Calculated properties

ZnTe:Br (F-43m, N_Br = 2.8×10²⁰ cm⁻³, 1.56% of Te sites), periodic dopant array, charge state q = 0, cell fixed to the undoped r2SCAN+rVV10 lattice, no SOC
functional: r²SCAN
remark: not checked against measurements
shift of the valence band edge on doping (aligned at the host's cores): -0.030 eV
spectral weight kept by the valence band edge: 97 %
share of the valence band edge on Br: 0.2 %
shift of the conduction band edge on doping (aligned at the host's cores): -0.139 eV
spectral weight kept by the conduction band edge: 76 %
share of the conduction band edge on Br: 2.5 %

cubic BN (F-43m) with Be on 1.56% of the B sites (1.3×10²¹ cm⁻³), periodic array of neutral dopants, at the undoped r2SCAN lattice, no spin-orbit coupling
functional: r²SCAN
remark: not checked against measurements
shift of the valence band edge on doping (aligned at the host's cores): 0.098 eV
spectral weight kept by the valence band edge: 94 %
share of the valence band edge on Be: 1.5 %
shift of the conduction band edge on doping (aligned at the host's cores): 0.059 eV
spectral weight kept by the conduction band edge: 99 %
share of the conduction band edge on Be: 0.6 %

Ti-doped α-Ga2O3 (space group R-3c), 1.56% Ti on the Ga sublattice, 6.5×10²⁰ cm⁻³, periodic neutral doping, host r2SCAN lattice, site symmetry 1, without spin-orbit coupling
functional: TASK on r²SCAN geometries
remark: not checked against measurements; another form is close in energy, and other methods may prefer it
shift of the valence band edge on doping (aligned at the host's cores): -0.008 eV
spectral weight kept by the valence band edge: 99 %
share of the valence band edge on Ti: 0.1 %
spin splitting of the valence band edge (minority minus majority): 0.000 eV
shift of the conduction band edge on doping (aligned at the host's cores): 0.052 eV
spectral weight kept by the conduction band edge: 99 %

InN (hexagonal, P63mc) with 6.25% Si occupancy on the In site (2.0×10²¹ cm⁻³), periodically repeated neutral dopants, lattice constants fixed at the undoped r2SCAN values, no SOC
functional: HSE06 on r²SCAN geometries
remark: not checked against measurements
shift of the valence band edge on doping (aligned at the host's cores): -0.048 eV
spectral weight kept by the valence band edge: 78 %
share of the valence band edge on Si: 0.2 %
shift of the conduction band edge on doping (aligned at the host's cores): -0.276 eV
spectral weight kept by the conduction band edge: 94 %
share of the conduction band edge on Si: 3.1 %

Ge (Fd-3m) with Ti on 3.12% of the Ge sites (1.4×10²¹ cm⁻³), periodic array of neutral dopants, at the undoped r2SCAN lattice, no spin-orbit coupling, conduction band edge taken at L
functional: LAK on r²SCAN geometries
remark: not checked against measurements
shift of the valence band edge on doping (aligned at the host's cores): -0.277 eV
spectral weight kept by the valence band edge: 79 %
share of the valence band edge on Ti: 16 %
shift of the conduction band edge on doping (aligned at the host's cores): 0.090 eV
spectral weight kept by the conduction band edge: 74 %
share of the conduction band edge on Ti: 3.5 %

BP (F-43m) with C on 6.25% of the P sites (2.7×10²¹ cm⁻³), periodic array of neutral dopants, at the undoped r2SCAN lattice, no spin-orbit coupling
functional: LAK on r²SCAN geometries
remark: not checked against measurements
shift of the valence band edge on doping (aligned at the host's cores): 0.197 eV
spectral weight kept by the valence band edge: 98 %
share of the valence band edge on C: 4.2 %
shift of the conduction band edge on doping (aligned at the host's cores): 0.205 eV
spectral weight kept by the conduction band edge: 99 %
share of the conduction band edge on C: 0.7 %

heavily lead-doped Si3Ge (P-4m2) with 12.5% germanium-site substitution (1.5×10²¹ cm⁻³), ordered alloy, neutral dopants in a periodic supercell, undoped r2SCAN lattice parameters, without SOC
functional: r²SCAN
remark: not checked against measurements
shift of the valence band edge on doping (aligned at the host's cores): 0.103 eV
spectral weight kept by the valence band edge: 94 %
share of the valence band edge on Pb: 7.8 %
shift of the conduction band edge on doping (aligned at the host's cores): -0.103 eV
spectral weight kept by the conduction band edge: 92 %
share of the conduction band edge on Pb: 9.2 %

MgZnO2 (Pmc21) with 12.5% of the Zn sites occupied by Ga (2.6×10²¹ cm⁻³), ordered alloy, neutral dopants in a periodic supercell, undoped r2SCAN lattice parameters, without SOC
functional: HSE06 on r²SCAN geometries
remark: not checked against measurements
shift of the valence band edge on doping (aligned at the host's cores): -0.124 eV
spectral weight kept by the valence band edge: 90 %
share of the valence band edge on Ga: 0.2 %
shift of the conduction band edge on doping (aligned at the host's cores): -0.458 eV
spectral weight kept by the conduction band edge: 98 %
share of the conduction band edge on Ga: 6.6 %

SiGe (F-43m) with S on 1.56% of the Ge sites (3.7×10²⁰ cm⁻³), ordered alloy, periodic array of neutral dopants, at the undoped r2SCAN lattice, site symmetry -43m, no spin-orbit coupling
functional: LAK on r²SCAN geometries
remark: not checked against measurements; another form is close in energy, and other methods may prefer it; its carriers are neither clearly free nor bound
shift of the valence band edge on doping (aligned at the host's cores): -0.045 eV
spectral weight kept by the valence band edge: 98 %
share of the valence band edge on S: 0.6 %

C2/m β-Ga2O3 with 8.33% Mn-for-Ga substitution (3.2×10²¹ dopants per cm³), ordered neutral dopants, site CN = 6 (O neighbors), undoped-host lattice (r2SCAN), site sym. m, w/o SOC
functional: r²SCAN
remark: not checked against measurements; another form is close in energy, and other methods may prefer it
shift of the valence band edge on doping (aligned at the host's cores): 0.009 eV
spectral weight kept by the valence band edge: 78 %
share of the valence band edge on Mn: 4.7 %
spin splitting of the valence band edge (minority minus majority): 0.017 eV
shift of the conduction band edge on doping (aligned at the host's cores): 0.211 eV
spectral weight kept by the conduction band edge: 96 %

GaAs (F-43m) with Cl on 3.12% of the As sites (6.9×10²⁰ cm⁻³), periodic array of neutral dopants, at the undoped r2SCAN lattice, site symmetry mm2, no spin-orbit coupling
functional: TASK on r²SCAN geometries
remark: not checked against measurements
shift of the valence band edge on doping (aligned at the host's cores): -0.053 eV
spectral weight kept by the valence band edge: 88 %
share of the valence band edge on Cl: 0.9 %
shift of the conduction band edge on doping (aligned at the host's cores): 0.036 eV
spectral weight kept by the conduction band edge: 77 %
share of the conduction band edge on Cl: 0.1 %

ZnO (hexagonal, P63mc) with 6.25% Ta occupancy on the Zn site (2.6×10²¹ cm⁻³), periodic neutral doping, host r2SCAN lattice, site symmetry 1, without spin-orbit coupling
functional: HSE06 on r²SCAN geometries
remark: not checked against measurements; the host is distorted throughout the cell; another form is close in energy, and other methods may prefer it; its carriers are neither clearly free nor bound
shift of the valence band edge on doping (aligned at the host's cores): -0.053 eV
spectral weight kept by the valence band edge: 52 %
share of the valence band edge on Ta: 0.1 %

heavily magnesium-doped InAlP2 (P-4m2) with 12.5% indium-site substitution (1.4×10²¹ cm⁻³), ordered alloy, neutral dopants in a periodic supercell, undoped r2SCAN lattice parameters, without SOC
functional: r²SCAN
remark: not checked against measurements
shift of the valence band edge on doping (aligned at the host's cores): 0.057 eV
spectral weight kept by the valence band edge: 97 %
share of the valence band edge on Mg: 0.7 %
shift of the conduction band edge on doping (aligned at the host's cores): 0.108 eV
spectral weight kept by the conduction band edge: 99 %
share of the conduction band edge on Mg: 1.1 %

F-43m BAs with [Be_B] = 2.3×10²¹ cm⁻³ (6.25% of B sites), periodically repeated neutral dopants, lattice constants fixed at the undoped r2SCAN values, no SOC
functional: LAK on r²SCAN geometries
remark: not checked against measurements
shift of the valence band edge on doping (aligned at the host's cores): 0.238 eV
spectral weight kept by the valence band edge: 95 %
share of the valence band edge on Be: 4.2 %
shift of the conduction band edge on doping (aligned at the host's cores): 0.159 eV
spectral weight kept by the conduction band edge: 98 %
share of the conduction band edge on Be: 1.7 %

P-4m2 phase of Si3Ge with beryllium substituted for 6.25% of its germanium atoms (7.5×10²⁰ dopants per cm³), ordered alloy, neutral dopants in a periodic supercell, undoped r2SCAN lattice parameters, without SOC
functional: HSE06 on r²SCAN geometries
remark: not checked against measurements
shift of the valence band edge on doping (aligned at the host's cores): 0.245 eV
spectral weight kept by the valence band edge: 95 %
share of the valence band edge on Be: 3.8 %
shift of the conduction band edge on doping (aligned at the host's cores): 0.120 eV
spectral weight kept by the conduction band edge: 93 %
share of the conduction band edge on Be: 0.7 %

GaP:Zn (F-43m, N_Zn = 7.7×10²⁰ cm⁻³, 3.12% of Ga sites), periodically repeated neutral dopants, lattice constants fixed at the undoped r2SCAN values, no SOC
functional: LAK on r²SCAN geometries
remark: not checked against measurements
shift of the valence band edge on doping (aligned at the host's cores): 0.098 eV
spectral weight kept by the valence band edge: 97 %
share of the valence band edge on Zn: 2.5 %
shift of the conduction band edge on doping (aligned at the host's cores): 0.064 eV
spectral weight kept by the conduction band edge: 99 %
share of the conduction band edge on Zn: 0.8 %

F-43m GaP with [Sn_Ga] = 1.5×10²¹ cm⁻³ (6.25% of Ga sites), periodically repeated neutral dopants, lattice constants fixed at the undoped r2SCAN values, no SOC
functional: r²SCAN
remark: not checked against measurements
shift of the valence band edge on doping (aligned at the host's cores): -0.068 eV
spectral weight kept by the valence band edge: 99 %
share of the valence band edge on Sn: 1.5 %
shift of the conduction band edge on doping (aligned at the host's cores): -0.138 eV
spectral weight kept by the conduction band edge: 95 %
share of the conduction band edge on Sn: 10 %

heavily silicon-doped InAlP2 (P-4m2) with 12.5% aluminum-site substitution (1.4×10²¹ cm⁻³), ordered alloy, neutral dopants in a periodic supercell, undoped r2SCAN lattice parameters, without SOC
functional: LAK on r²SCAN geometries
remark: not checked against measurements
shift of the valence band edge on doping (aligned at the host's cores): -0.053 eV
spectral weight kept by the valence band edge: 99 %
share of the valence band edge on Si: 0.7 %
spin splitting of the valence band edge (minority minus majority): 0.001 eV
shift of the conduction band edge on doping (aligned at the host's cores): -0.091 eV
spectral weight kept by the conduction band edge: 96 %

R3m-phase InGaZnO4 doped on the In site at Mn/(Mn + In) = 11.1 at.% (1.4×10²¹ Mn atoms/cm³), crystalline, separate Ga and Zn layers, periodic dopants (q = 0), undoped r2SCAN cell, w/o SOC
functional: LAK on r²SCAN geometries
remark: not checked against measurements
shift of the valence band edge on doping (aligned at the host's cores): -0.001 eV
spectral weight kept by the valence band edge: 97 %
share of the valence band edge on Mn: 0.2 %
spin splitting of the valence band edge (minority minus majority): -0.001 eV
shift of the conduction band edge on doping (aligned at the host's cores): 0.082 eV
spectral weight kept by the conduction band edge: 99 %

heavily magnesium-doped GaAlAs2 (P-4m2) with 12.5% gallium-site substitution (1.4×10²¹ cm⁻³), ordered alloy, neutral dopants in a periodic supercell, undoped r2SCAN lattice parameters, without SOC
functional: LAK on r²SCAN geometries
remark: not checked against measurements
shift of the valence band edge on doping (aligned at the host's cores): 0.091 eV
spectral weight kept by the valence band edge: 96 %
share of the valence band edge on Mg: 0.9 %
shift of the conduction band edge on doping (aligned at the host's cores): 0.213 eV
spectral weight kept by the conduction band edge: 85 %
share of the conduction band edge on Mg: 0.6 %

AlSb:Ge (F-43m, N_Ge = 5.4×10²⁰ cm⁻³, 3.12% of Sb sites), periodic dopant array, charge state q = 0, cell fixed to the undoped r2SCAN+rVV10 lattice, no SOC
functional: TASK on r²SCAN geometries
remark: not checked against measurements
shift of the valence band edge on doping (aligned at the host's cores): 0.085 eV
spectral weight kept by the valence band edge: 99 %
share of the valence band edge on Ge: 3.8 %
shift of the conduction band edge on doping (aligned at the host's cores): 0.048 eV
spectral weight kept by the conduction band edge: 100 %
share of the conduction band edge on Ge: 0.7 %

In-doped wurtzite CdS (P6₃mc) with In on 1.39% of the Cd sites (2.8×10²⁰ cm⁻³), periodic dopant array, charge state q = 0, cell fixed to the undoped r2SCAN+rVV10 lattice, no SOC
functional: LAK on r²SCAN geometries
remark: not checked against measurements
shift of the valence band edge on doping (aligned at the host's cores): -0.021 eV
spectral weight kept by the valence band edge: 99 %
share of the valence band edge on In: 0.0 %
shift of the conduction band edge on doping (aligned at the host's cores): -0.055 eV
spectral weight kept by the conduction band edge: 98 %
share of the conduction band edge on In: 3.2 %

AlN (hexagonal, P63mc) with 2.78% Si occupancy on the Al site (1.3×10²¹ cm⁻³), periodic array of neutral dopants, undoped r2SCAN lattice, site symmetry m, no SOC
functional: HSE06 on r²SCAN geometries
remark: not checked against measurements; another form is close in energy, and other methods may prefer it
shift of the valence band edge on doping (aligned at the host's cores): -0.028 eV
spectral weight kept by the valence band edge: 98 %
share of the valence band edge on Si: 0.3 %
spin splitting of the valence band edge (minority minus majority): 0.011 eV
shift of the conduction band edge on doping (aligned at the host's cores): -0.017 eV
spectral weight kept by the conduction band edge: 79 %

anatase TiO2 (I41/amd) with Ge on 3.12% of the Ti sites (9.1×10²⁰ cm⁻³), periodic array of neutral dopants, at the undoped r2SCAN lattice, no spin-orbit coupling
functional: r²SCAN
remark: not checked against measurements
shift of the valence band edge on doping (aligned at the host's cores): 0.005 eV
spectral weight kept by the valence band edge: 99 %
share of the valence band edge on Ge: 0.0 %
shift of the conduction band edge on doping (aligned at the host's cores): 0.043 eV
spectral weight kept by the conduction band edge: 94 %
share of the conduction band edge on Ge: 0.0 %